Q: What does PBE give for In2AgCuSe4 (No. 82)?
A: The volume per atom is 27 A^3/atom.